Computed values

GaInMg₆Sr (space group P4mm); GGA-PBEsol; longitudinal speed of sound in a polycrystal: 4.661 km/s; transverse speed of sound in a polycrystal: 2.662 km/s; elastic Debye temperature: 304.2 K
Sn3Si2Ge4C3 (space group Cm); SevenNet-l3i5 (machine-learned potential); longitudinal speed of sound in a polycrystal: 4.857 km/s; transverse speed of sound in a polycrystal: 2.366 km/s; elastic Debye temperature: 298.0 K
MgNY₃ (space group Pm3̄m); optB86b-vdW; longitudinal speed of sound in a polycrystal: 5.655 km/s; transverse speed of sound in a polycrystal: 3.339 km/s; elastic Debye temperature: 388.8 K
AlPd (space group R3̄m); PET-OMAD-S (machine-learned potential); longitudinal speed of sound in a polycrystal: 5.343 km/s; transverse speed of sound in a polycrystal: 2.605 km/s; elastic Debye temperature: 360.8 K
Fe2Pt3Co (space group C2/m); GGA-PBEsol; longitudinal speed of sound in a polycrystal: 4.941 km/s; transverse speed of sound in a polycrystal: 2.667 km/s; elastic Debye temperature: 374.0 K
GaIn₂S₃Sc₆ (space group C2/m); GGA-PBEsol; longitudinal speed of sound in a polycrystal: 5.602 km/s; transverse speed of sound in a polycrystal: 3.169 km/s; elastic Debye temperature: 388.6 K
Sc2HfZrTi4Sb4 (space group Amm2); GGA-PBEsol; longitudinal speed of sound in a polycrystal: 5.088 km/s; transverse speed of sound in a polycrystal: 2.742 km/s; elastic Debye temperature: 335.9 K
Cd₃MgSSeTe₂ (space group Pm); GGA-PBEsol; longitudinal speed of sound in a polycrystal: 3.580 km/s; transverse speed of sound in a polycrystal: 1.684 km/s; elastic Debye temperature: 182.0 K
AlHfTi₆ (space group P6̄m2); GGA-PBEsol; longitudinal speed of sound in a polycrystal: 5.413 km/s; transverse speed of sound in a polycrystal: 2.707 km/s; elastic Debye temperature: 350.4 K
F₆MnNbRb₂ (space group Fm3̄m); MACE-MPA-0 (machine-learned potential); longitudinal speed of sound in a polycrystal: 4.881 km/s; transverse speed of sound in a polycrystal: 2.177 km/s; elastic Debye temperature: 282.3 K
CN₂NbV₂ (space group Amm2); GGA-PBEsol; longitudinal speed of sound in a polycrystal: 9.341 km/s; transverse speed of sound in a polycrystal: 5.514 km/s; elastic Debye temperature: 863.3 K
Al₄CaO₈Sr (space group F4̄3m); MACE-MPA-0 (machine-learned potential); longitudinal speed of sound in a polycrystal: 7.696 km/s; transverse speed of sound in a polycrystal: 3.558 km/s; elastic Debye temperature: 528.0 K
AlBa₂O₆Ta (space group Fm3̄m); SevenNet-0 (machine-learned potential); longitudinal speed of sound in a polycrystal: 5.989 km/s; transverse speed of sound in a polycrystal: 3.321 km/s; elastic Debye temperature: 467.3 K
Cu₇Ir (space group Fm3̄m); PET-OMat-S (machine-learned potential); longitudinal speed of sound in a polycrystal: 4.729 km/s; transverse speed of sound in a polycrystal: 2.276 km/s; elastic Debye temperature: 330.2 K
Li6PO5I (space group F-43m); SevenNet-0+D3(BJ) (machine-learned potential); longitudinal speed of sound in a polycrystal: 5.760 km/s; transverse speed of sound in a polycrystal: 3.162 km/s; elastic Debye temperature: 466.3 K
LiTiPdAl (space group F-43m); PET-MAD-S 1.6+D3(BJ) (machine-learned potential); longitudinal speed of sound in a polycrystal: 6.099 km/s; transverse speed of sound in a polycrystal: 3.436 km/s; elastic Debye temperature: 470.6 K